Computed values

amorphous HfO2 with a surface fluorine density of 6.7 nm⁻², Al atom (bonded to 3 C, and to O of the surface) of intact adsorbed AlEt3, surface coverage 0.84 nm⁻² | r2SCAN ΔSCF on r2SCAN+rVV10 geometries (remark: not checked against measurements; one small patch, and a learned potential made the glass; the surface is metastable, as it has a lower form) | core-level Al 2p3/2 binding-energy shift (relative to Al bonded to 3 C in gaseous AlEt3) -0.81 eV | initial-state part of the Al 2p3/2 shift (relative to Al bonded to 3 C in gaseous AlEt3) 0.56 eV | final-state (screening) part of the Al 2p3/2 shift (relative to Al bonded to 3 C in gaseous AlEt3) -1.37 eV